DFT results

[r2SCAN meta-GGA] K₂NaLa₂V₃O₁₂ in C2/c, No. 15: density = 3.81 g/cm³, energy above competing phases = 25 meV/atom, cohesive energy = 5.85 eV/atom
[r2SCAN meta-GGA] Nb2Cr3Ni7P11S2 in P3m1: density = 5.62 g/cm³, energy above competing phases = 95 meV/atom, cohesive energy = 4.55 eV/atom, states at Fermi level = 0.37 per eV per atom
[r²SCAN+U] CuTiO₃ (copper titanate) in P1̄, No. 2: density = 5.01 g/cm³, energy above competing phases = 55 meV/atom
[GGA-PBEsol] anti-CdI2-type dititanium oxide in P3̄m1, No. 164: density = 5.20 g/cm³, states at Fermi level = 0.35 per eV per atom [measured: density = 5 g/cm³ (hexagonal, X-ray density)]
[r2SCAN meta-GGA] K₃Ti₈O₈N₄ in P3̄m1, No. 164: density = 4.12 g/cm³, cohesive energy = 6.07 eV/atom, states at Fermi level = 0.301 per eV per atom
[r²SCAN+rVV10] NaCl-type indium monotelluride: density = 6.79 g/cm³, cohesive energy = 2.97 eV/atom, states at Fermi level = 0.445 per eV per atom [measured: InTe (I4/mcm): density = 6.29 g/cm³ (298 K)]
[r2SCAN meta-GGA] YCuMg₃S₅ in C2/m, No. 12: density = 3.52 g/cm³, energy above competing phases = 43 meV/atom, cohesive energy = 4.40 eV/atom
[r²SCAN+rVV10] CaHgF4 in P4/mmm: density = 6.41 g/cm³, energy above competing phases = 10 meV/atom, cohesive energy = 4.05 eV/atom
[r²SCAN+rVV10] In₈SbP₇ in F4̄3m, No. 216: density = 4.92 g/cm³, energy above competing phases = 28 meV/atom, cohesive energy = 3.35 eV/atom
[r2SCAN meta-GGA] Be5TiN4 in Pmmn: density = 3.43 g/cm³, cohesive energy = 5.48 eV/atom
[r²SCAN+rVV10] BaSb₂(PO₄)₄ in R3̄, No. 148: density = 4.35 g/cm³, energy above competing phases = 56 meV/atom, cohesive energy = 5.18 eV/atom
[r2SCAN meta-GGA] Zr₅AgHg₂ in I4/mcm, No. 140: density = 9.25 g/cm³, energy above competing phases = 64 meV/atom, cohesive energy = 4.16 eV/atom, states at Fermi level = 0.72 per eV per atom
[r²SCAN+rVV10] Ca₄Bi₉CdSbO₃₀ in P3, No. 143: density = 7.13 g/cm³, energy above competing phases = 48 meV/atom, cohesive energy = 4.19 eV/atom
[r2SCAN meta-GGA] pyrochlore lutetium titanate in Fd3̄m, No. 227: density = 7.41 g/cm³, energy above competing phases = 19 meV/atom, cohesive energy = 7.04 eV/atom [measured: density = 7290 kg/m³]
[r2SCAN meta-GGA] CsRuIr2O6 in Cmcm: density = 6.85 g/cm³, energy above competing phases = 105 meV/atom, cohesive energy = 4.86 eV/atom, states at Fermi level = 0.39 per eV per atom
[r2SCAN meta-GGA] BaSiC₃ in P6₃/mmc, No. 194: density = 4.10 g/cm³, energy above competing phases = 17 meV/atom, cohesive energy = 6.15 eV/atom, states at Fermi level = 0.31 per eV per atom
[r2SCAN meta-GGA] CoNiPt in P2/m, No. 10: density = 13.81 g/cm³, energy above competing phases = 56 meV/atom, cohesive energy = 5.06 eV/atom, states at Fermi level = 0.82 per eV per atom
[r2SCAN meta-GGA] Sc₂Zr₃PbB₈Bi in P3m1, No. 156: density = 7.05 g/cm³, cohesive energy = 6.16 eV/atom, states at Fermi level = 0.304 per eV per atom
[GGA-PBEsol] calcium metagermanate perovskite in Pnma, No. 62: density = 5.13 g/cm³, energy above competing phases = 48 meV/atom [measured: density = 5.17 g/cm³ (perovskite)]
[r²SCAN+U] ferberite (FeWO4) in P2/c: density = 7.46 g/cm³, energy above competing phases = -78 meV/atom [measured: density = 7.51 g/cm³ (ferberite)]
[r²SCAN+rVV10] Sr3LaO4 in P4/mmm: density = 5.72 g/cm³, energy above competing phases = 38 meV/atom, cohesive energy = 5.71 eV/atom, states at Fermi level = 0.17 per eV per atom
[r²SCAN+rVV10] Ra₄SnAs₄ in P4₂/nmc, No. 137: density = 6.49 g/cm³, energy above competing phases = 22 meV/atom, cohesive energy = 3.56 eV/atom
[r2SCAN meta-GGA] LiNb3O8 in P-421m: density = 4.98 g/cm³, energy above competing phases = 25 meV/atom, cohesive energy = 6.45 eV/atom
[r2SCAN meta-GGA] La8O8NS2F in P2/m: density = 6.05 g/cm³, energy above competing phases = 21 meV/atom, cohesive energy = 6.69 eV/atom
[r2SCAN meta-GGA] NiCu2In5Sn in P4/mbm: density = 8.47 g/cm³, energy above competing phases = 71 meV/atom, cohesive energy = 3.12 eV/atom, states at Fermi level = 0.36 per eV per atom
[r2SCAN meta-GGA] Cs₂CuGaP₂ in P4₂/m, No. 84: density = 4.35 g/cm³, energy above competing phases = 34 meV/atom, cohesive energy = 2.95 eV/atom
[r²SCAN+rVV10] Ru₃Ga₂Sb₅ in I4/mmm, No. 139: density = 8.89 g/cm³, cohesive energy = 4.17 eV/atom, states at Fermi level = 0.115 per eV per atom
[r2SCAN meta-GGA] GaTh₂Hf₃N₃ in Cmcm, No. 63: density = 12.10 g/cm³, energy above competing phases = 43 meV/atom, cohesive energy = 6.72 eV/atom, states at Fermi level = 0.43 per eV per atom
[r2SCAN meta-GGA] V₂Mo₂O₁₁ in P2₁/c, No. 14: density = 3.87 g/cm³, cohesive energy = 5.69 eV/atom
[r²SCAN+rVV10] Ag₂Bi₂SeS₃ in Imm2, No. 44: density = 7.39 g/cm³, energy above competing phases = 45 meV/atom, cohesive energy = 3.19 eV/atom
[r2SCAN meta-GGA] YNiO₃ (yttrium nickelate) in Pnma, No. 62: density = 6.19 g/cm³, energy above competing phases = -50 meV/atom, cohesive energy = 5.98 eV/atom, states at Fermi level = 0.11 per eV per atom
[r2SCAN meta-GGA] Al₈Sb₂Te₉ in P2₁, No. 4: density = 4.42 g/cm³, energy above competing phases = 35 meV/atom, cohesive energy = 3.32 eV/atom